[LDA on r²SCAN+rVV10 geometries] a shorted capacitor of wurtzite Al0.67Sc0.33N (0001) between Mo(110) electrodes, 8 cation planes thick, ordered alloy with zigzag chains of the rarer cation, bcc Mo strained to fit the film, single domain, with Y in place of all the outermost cations at its top interface, at the bottom electrode (remark: the same calculation in r2SCAN+rVV10 missed its lab check; an interface reacted; carriers spilled into the film in r2SCAN+rVV10, so barriers and fields reflect a pinned band edge, not the interface; includes any change in the interface's bonding): ΔΦB for electrons (P away from electrode − P toward electrode) = -0.50 eV